DFT results

At the WC level, cubic spinel zinc indate (under uniaxial strain of -1.2% in the [001] direction) shows a volume of 12.9 Å³ per atom. According to hybrid DFT (HSE06), ellisite (Tl₃AsS₃) has a calculated smallest direct gap of 1.737 eV. At the DFT-LDA level, Mg2SiGeO6 (R3) (+1% biaxial strain in the (0001) plane) shows a static dielectric constant of 10.0. According to revPBE, an isolated sheet of Zr₂SnPtTe₈ has a density of states within about 0.2 eV of the Fermi level of 0.345 states/eV per atom.